DFT (PBEsol) predicts that the band of the antisymmetric Si-O stretch of O bonded to two Si (mixed with the O-C stretch of CH3 bonded to O; one mode per cell) at the reacting site after the step O-H* + Si(nPr)(OMe)3 → O-Si(OMe)3* + C3H8 on amorphous SiO2 with 4.1 OH per nm² (1.5 nm² cell) (remark: such values missed their lab check in r2SCAN+rVV10; one small patch, and a learned potential made the glass; the product may have lower forms) has a harm. freq. of 1117 cm⁻¹.

DFT (r2SCAN) predicts that a Ga–O defect pair (Ga_Ge–O_i) in diamond-cubic germanium (at the measured lattice, charge -1, C1 but nearly Cs symmetry, local vibrational mode: the 2nd highest of 2) has a harm. freq. of 453 cm⁻¹, a harmonic wavenumber for a supercell of 64 lattice sites with single-k-point sampling of 449 cm⁻¹ and an ω_harm (¹⁶O→¹⁸O at defect O) of 437 cm⁻¹.

DFT (r2SCAN) gives Sc on Al's site next to interstitial N in wurtzite AlN (space group P63mc) (charge +2, C1 but nearly Cs symmetry, local vibrational mode: the only one, mainly a stretch of N-N) a harm. freq. of 1839 cm⁻¹, a ν̃_harm (¹⁴N → ¹⁵N at the defect's N) of 1808 cm⁻¹ and a harmonic wavenumber ν̃ with one nitrogen-14 atom 1.19 Å from the defect's nitrogen replaced by nitrogen-15 of 1809 cm⁻¹.

DFT (PBEsol) gives the band of the symmetric N-H stretch of hydrogen-bonded NH2 bonded to Si (one mode per cell) at the reacting site after the step N-H* + Si(nPr)(OMe)3 → N-Si(nPr)(OMe)2* + MeOH on β-Si3N4(0001) with 6.0 NH2/nm² and 6.0 NH/nm² (1.5 nm² cell) (remark: such values missed their lab check in r2SCAN+rVV10; the product may have lower forms) a harm. freq. of 3357 cm⁻¹.

r²SCAN+rVV10 predicts that the band of the bend of OH bonded to Si (4 modes per cell) at the reacting site after the step O-H* + MoO2Cl2 → O-MoO2Cl* + HCl on OH-terminated Si(111) (one OH per surface Si atom) (1.2 nm² cell) (remark: an idealized termination; the product may have lower forms) has a harmonic vibrational frequency (intensity-weighted average) of 938 cm⁻¹ and a harmonic band position after H → D exchange of 680 cm⁻¹.

rev-vdW-DF2 gives the band of the symmetric Ru-C stretch of CH3 bonded to three Ru (one mode per cell) at the reacting site after the step SiMe3* → SiMe2* + Me* (earlier: SiMe3(NMe2) dissociates at its bond to NMe2) on bare ruthenium (0001) substrate (1.0 nm² cell) (remark: such values missed their lab check in r2SCAN+rVV10; the product may have lower forms) a harm. freq. of 392 cm⁻¹.

PBEsol at r²SCAN's lattice gives a C–Sr defect pair (CO–SrZr) in monoclinic zirconium(IV) oxide (space group P2_1/c) (charge -2, at a 4-fold site of O, C1 symmetry, local vibrational mode: the only one, an asymmetric Zr-C-Zr stretch) (remark: its lab check passed, but had no case like this; the structure may be metastable in r2SCAN) a harm. freq. of 859 cm⁻¹.

DFT (PBEsol) gives the band of the O-H stretch of weakly hydrogen-bonded OH bonded to Hf and two La (one mode per cell) at the reacting site after the step O-H* + O-HfCl3* → (O)2HfCl2* + HCl (earlier: HfCl4 binds at O-H and loses Cl as HCl) on hydroxylated hexagonal La2O3(0001) surface with 10.0 OH/nm² (1.2 nm² cell) (remark: such values missed their lab check in r2SCAN+rVV10; one of several forms of this termination; the product may have lower forms) a harm. freq. of 3319 cm⁻¹.